Calculated properties

* Pb2ZrNbO6 (#123), external pressure of 9 GPa: revTPSS density of states at the Fermi level 0.377 states/eV per atom
* Mg3Al4 (#12), under biaxial strain of +2% in the (001) plane: PBE density of states at the Fermi level 0.379 states/eV per atom
* Cs2AuSbCl6 (P4/mmm), at 2 GPa: PBE+D3(BJ) (remark: doubtful) density of states at the Fermi level 0.151 states/eV per atom
* Ti3Zn (#221), at the lattice parameters of Ti3Au: r2SCAN (remark: doubtful) density of states at the Fermi level 1.124 states/eV per atom
* Sb (Pm-3m): PBEsol density of states at the Fermi level 0.468 states/eV per atom, mean Fermi velocity 16.29 10⁵ m/s, shear modulus (Hill average) 23.73 GPa, Young's modulus (Hill average) 63.47 GPa, elastic constant C11 158.6 GPa, elastic constant C12 18.09 GPa [measured: Sb (A7, R-3m): shear modulus 20.7 GPa; Sb (R-3m): Young's modulus 77.9 GPa (298 K)]
* Au7Ag (#47), [001] axis strained uniaxially by -0.75%: PBEsol density of states at the Fermi level 0.281 states/eV per atom
* Ca2TiRuO6 (#87): r2SCAN density of states at the Fermi level 0.254 states/eV per atom, spin polarisation near the Fermi level -100 %, largest spin moment on one atom 1.130 μB
* Pb2BiVO6 (#123), external pressure of 3 GPa: PBEsol (remark: not the ground state; doubtful) density of states at the Fermi level 0.188 states/eV per atom
* gamma-TiCu, under biaxial strain of +0.5% in the (100) plane: PBE density of states at the Fermi level 0.624 states/eV per atom, mean Fermi velocity 3.904 10⁵ m/s
* LaYPt4Ge4 (#99), at the lattice parameters of LaYPt4Si4: r2SCAN density of states at the Fermi level 0.513 states/eV per atom
* delta-NbN, external pressure of 9 GPa: WC density of states at the Fermi level 0.449 states/eV per atom, mean Fermi velocity 8.808 10⁵ m/s
* MoReTe4 (P-6m2), at 4 GPa: LDA (remark: doubtful) density of states at the Fermi level 0.689 states/eV per atom
* layered LiTiO2, [1-100] axis strained uniaxially by -1.6%: PBEsol density of states at the Fermi level 0.360 states/eV per atom, mean Fermi velocity 4.670 10⁵ m/s, energy relative to the unstrained cell 2.270 meV/atom, uniaxial stress, positive in tension -4.891 GPa
* Ti2Se2STe (P3m1): LDA (VWN) density of states at the Fermi level 0.557 states/eV per atom
* ordered In0.5Ga0.5Sb0.5As0.5 (#160): WC density of states at the Fermi level 0.097 states/eV per atom
* PtNiSi2 (#26), under biaxial strain of -1.5% in the (001) plane: r2SCAN density of states at the Fermi level 0.212 states/eV per atom, energy relative to the unstrained cell 6.292 meV/atom, mean in-plane stress, positive in tension -5.045 GPa
* gamma′-Fe3NiN, under uniaxial strain of +1.5% in the [110] direction, other dimensions fixed: BLYP density of states at the Fermi level 0.896 states/eV per atom, spin polarisation near the Fermi level -62.32 %, largest spin moment on one atom 2.344 μB
* VCo2 (P-3m1): PBEsol density of states at the Fermi level 1.354 states/eV per atom, mean Fermi velocity 2.671 10⁵ m/s, spin polarisation near the Fermi level -27.29 %, largest spin moment on one atom 0.877 μB
* Al, under biaxial strain of -1.2% in the (110) plane: PBEsol density of states at the Fermi level 0.400 states/eV per atom, mean Fermi velocity 14.27 10⁵ m/s, energy relative to the unstrained cell 1.050 meV/atom, mean in-plane stress, positive in tension -1.198 GPa
* ordered Al0.5Ga1.5NP (#156), (0001)-plane biaxial strain: +2.4%, cell clamped out of plane: PBEsol density of states at the Fermi level 0.103 states/eV per atom, energy relative to the unstrained cell 13.18 meV/atom, mean in-plane stress, positive in tension 5.386 GPa
* ZrHfCu2 (Pmma): WC (remark: doubtful: the k-mesh, or the interpolation on it, may be too coarse) density of states at the Fermi level 0.958 states/eV per atom
* GeSb (#216): LDA (VWN) density of states at the Fermi level 1.156 states/eV per atom, mean Fermi velocity 4.375 10⁵ m/s
* ordered Zr0.5Ti0.5Cu (#51): PBE density of states at the Fermi level 1.049 states/eV per atom
* Hg3S2Se (P-3m1), on the lattice of Pb3S2Se: WC (remark: doubtful) density of states at the Fermi level 0.655 states/eV per atom
* CoAg (#166): PBE density of states at the Fermi level 1.025 states/eV per atom, mean Fermi velocity 3.614 10⁵ m/s, spin polarisation near the Fermi level -72.52 %, largest spin moment on one atom 1.914 μB, energy relative to the Cmmm structure -49.38 meV/atom
* HgGeN2 (#187): vdW-DF (remark: doubtful) density of states at the Fermi level 0.813 states/eV per atom, mean Fermi velocity 2.670 10⁵ m/s
* Pb3Ge5 (Cm): PBE density of states at the Fermi level 0.222 states/eV per atom, shear modulus (Hill average) 20.69 GPa, Young's modulus (Hill average) 52.98 GPa
* HfNbN2 (#156): LDA density of states at the Fermi level 0.744 states/eV per atom, mean Fermi velocity 2.644 10⁵ m/s
* TiSSe, 2D sheet: r2SCAN density of states at the Fermi level 0.115 states/eV per atom
* rock-salt ScN (#225): PBE+D3(BJ) density of states at the Fermi level 0.017 states/eV per atom
* NbZrCN (#123), external pressure of 4 GPa: r2SCAN density of states at the Fermi level 0.334 states/eV per atom, mean Fermi velocity 8.276 10⁵ m/s
* VMoSe3S (#156), at the lattice parameters of WMoSe3S: optB86b-vdW density of states at the Fermi level 0.245 states/eV per atom, spin polarisation near the Fermi level -22.29 %, largest spin moment on one atom 0.812 μB